{"compound": "Si(111):Cl with one Cl on every top-layer Si atom, plus 6.9 adsorbed Cl per nm²", "system": "removal of one surface atom as SiCl4(g), 1.15 nm² surface cell", "method": "r²SCAN+rVV10", "remark": "not checked against measurements; a rebuilt layer, which a real surface needn't reach; an upper bound", "removal energy at the easiest site found, with any ligands taken from the surface [eV]": 0.87}
{"compound": "a-SiC:H (42 at.% H, Si40C44H60)", "system": "one CH4 molecule, at the minimum-energy site of one simulation cell, centre 2.24 Å from the closest atom of the guest-free glass, closest contact H···H = 2.03 Å", "method": "rev-vdW-DF2 on r²SCAN+rVV10 geometries", "remark": "not checked against measurements; the glass is a bond-switching model", "ΔE_sol (free gas → dissolved state, negative if exothermic) [eV]": 0.19}
{"compound": "F2 adsorbed on bare θ-TaN(0001), ending in Ta", "system": "coverage 1.12 per nm², reacted: split into 2 × F (on Ta), 1 F-F bond opened", "method": "r²SCAN+rVV10", "remark": "the surface is metastable, as it has a lower form", "net Bader charge on the adsorbate's original atoms [e]": -1.53, "change in work function on adsorption (ΔΦ) [eV]": -0.23}
{"compound": "Ir", "space_group": "Fm-3m", "system": "free-standing 0.22 nm thick (111) film, 1 atomic layer", "method": "PBEsol on rescaled r²SCAN geometries", "remark": "not checked against measurements; the relaxation wasn't fully converged", "formation energy per atom relative to the parent bulk crystal at 0 K [eV per atom]": 2.308, "(E − E_bulk)/A at 0 K (A the nominal surface area) [J m-2]": 2.91}
{"compound": "non-crystalline In2O3", "system": "In atom (bonded to 6 O at 2.11 to 2.24 Å), defect-free quenched configuration #3", "method": "r²SCAN with semicore states", "remark": "such values missed their lab check, which had only other elements; a learned potential made the glass", "C_Q(¹¹⁵In) [MHz]": 114}
{"compound": "gas-phase dissociation SnMe2I2⁺ (rearranged) → SnMeI2⁺ + CH3", "method": "ωB97M-V//ωB97X-D3(BJ)", "remark": "not checked against measurements", "ΔE_diss(0 K) [eV]": 1.41}
{"compound": "an O vacancy with added 2 F near the interface of amorphous HfO2 on amorphous InGa3Zn2O8", "system": "2.5 Å into the amorphous InGa3Zn2O8 from interface 1", "method": "HSE", "remark": "one site in one model; includes a wider rearrangement of the stack; a lower structure may be missing; not checked against measurements", "binding energy (positive if bound) relative to 2 separate atoms of interstitial F 5.4 Å into the amorphous InGa3Zn2O8, Fermi level at the VBM of amorphous InGa3Zn2O8 [eV]": -4.70, "binding energy relative to 2 separated F interstitials 5.4 Å deep in amorphous InGa3Zn2O8 (positive for binding), with the Fermi level at the a-InGa3Zn2O8 midgap [eV]": 1.02}
{"compound": "dried amorphous SiO2, with strained, exposed Si and 1.4 free OH per nm²", "system": "C atom (in CH3; bonded to 3 H, and to Si of the surface) of reacted AlMe3 (split into C2H6Al (on O) and CH3 (on Si)), coverage 0.69 per nm²", "method": "PBEsol ΔSCF on r²SCAN+rVV10 geometries", "remark": "its lab check passed, but had no case like this; one small patch, and a learned potential made the glass; the surface is metastable, as it has a lower form; other products may be lower", "C 1s BE (vs. E_vac of the adsorbate-free surface, one-point calibration to experiment) [eV]": 290.46}
{"compound": "a-InGaZnO (In:Ga:Zn = 5:1:3) with one O atom replaced by N", "system": "site: O, original bond lengths: O–Zn 1.91 and 1.98 Å, O–In 2.16 and 2.23 Å", "method": "DD-PBE0", "remark": "a learned potential made the glass; not checked against measurements, and a related check on crystals missed; a single hole may be bound too weakly; one site in one model", "donor ionization energy (+1/0) [eV]": 0.82, "(0/-1) thermodynamic transition level below the conduction band edge [eV]": 1.49, "(+1/0) thermodynamic transition level above the valence band edge [eV]": 1.98, "acceptor ionization energy (0/-1) [eV]": 1.30}
{"compound": "two-atom system of uncharged Mn and Cd in free space", "system": "lowest electronic state found, relative to the separated-atom limit", "method": "scalar-relativistic CCSD(T)", "remark": "not checked against measurements; less sure, as one determinant describes the pair poorly", "interaction energy ΔE_int at 1.2 Å [eV]": 65.24}
{"compound": "InGaZnO4 (amorphous, quench rate = 270 K/ps)", "system": "O atom (bonded to 1 In, 1 Ga and 1 Zn; to 2 In, 1 Ga and 1 Zn without the defect; 3.15 Å from the defect) at an O vacancy (charge 0; the missing O was bonded to 1 In, 1 Ga and 1 Zn; nearest metals Zn at 1.3 Å, Ga at 2.0 Å, In at 2.4 Å, Ga at 3.2 Å and Ga at 3.5 Å)", "method": "r²SCAN", "remark": "not checked against measurements; a learned potential made the glass; with the core hole its sign may differ", "O 1s binding energy shift in the initial-state approximation, relative to the O mean in the pristine film [eV]": 0.09, "initial-state chemical shift of the O 1s XPS binding energy from the same atom's defect-free value [eV]": 0.19}
{"compound": "amorphous In-Ga-Zn oxide (In:Ga:Zn = 5:1:6)", "system": "Zn atom (bonded to 4 O; 3.17 Å from the defect) at an O vacancy holding two H (charge +2; as one H on metal and a hydroxyl; the missing O was bonded to 2 In and 1 Ga; nearest metals Ga at 1.7 Å, In at 2.1 Å, Zn at 3.2 Å, In at 3.3 Å and Zn at 3.4 Å)", "method": "r²SCAN", "remark": "not checked against measurements; a learned potential made the glass; without the cell's charged background, about 0.2 eV higher per unit of positive charge; with the core hole its sign may differ", "Zn 1s binding energy shift in the initial-state approximation, relative to the Zn mean in the pristine film [eV]": 0.03, "initial-state chemical shift of the Zn 1s XPS binding energy from the same atom's defect-free value [eV]": -0.20}
{"compound": "Hf0.5Zr0.5O2 + 9.38 at.% Mg (cation basis), orthorhombic Pbca, antipolar, with 4.69% of O sites empty to balance the dopant charge", "system": "stress-free, Zr15Hf14Mg3O61 SQS supercell, one configuration", "method": "r²SCAN+rVV10", "ECN(Mg)": 5.3, "average bond length lav of Mg [Å]": 2.102, "ECN(Hf)": 6.6, "average bond length lav of Hf [Å]": 2.120, "ECN(Zr)": 6.6, "average bond length lav of Zr [Å]": 2.143}
{"compound": "wurtzite-structure ZnO with 8.33% of its cation sites occupied by Ca", "system": "(0001) epitaxial film, +1% biaxial strain, alloy modeled by one Zn44Ca4O48 SQS", "method": "r²SCAN", "remark": "the same calculation in r2SCAN+rVV10 missed its lab check", "ion-clamped dielectric constant perpendicular to c": 4.18, "electronic contribution-only relative permittivity ε∞,33, 3 ∥ c": 4.20}
{"compound": "initially clean Pt(111) after adsorption of 7.5 Br atoms per nm²", "system": "reaction HBr(g) → Br(surface) + 1/2 H2(g), 0.80 nm² surface cell", "method": "rev-vdW-DF2//r²SCAN+rVV10", "remark": "r2SCAN+rVV10 missed its lab check; a rebuilt layer, which a real surface needn't reach; r2SCAN+rVV10's magnetism here may be an artefact", "integral reaction energy at this coverage, averaged from zero coverage [eV]": -0.80}
{"compound": "gaseous YCp3(NCMe)", "system": "NCMe: acetonitrile", "method": "PBE0-D3(BJ)", "dipole moment μ [D]": 7.20, "highest occupied molecular orbital (HOMO) energy [eV]": -5.13, "theoretical HOMO-LUMO energy gap [eV]": 4.31, "ZPE [kJ mol⁻¹]": 783.9, "S° at T = 298 K [J/(mol K)]": 588, "harmonic frequency of the strongest IR band [1/cm]": 788}